Crystal & System & Theory & Remark & E_B(C 1s) (adsorbate-free surface E_vac = 0, calibrated to one experimental line) [eV] \\
\hline
amorphous SiO2 bearing 4.1 OH groups per square nanometer & C atom (in C11H24N3Zr; bonded to H, 2 C and Zr; one of 5 alike) of reacted ZrCp(NMe2)3 (turned into C11H24N3Zr (with H from the slab, on O)), adsorption density 0.69 nm⁻² & PBEsol ΔSCF on r2SCAN+rVV10 geometries & its lab check passed, but had no case like this; one small patch, and a learned potential made the glass; the surface is metastable, as it has a lower form; other products may be lower & 289.78 \\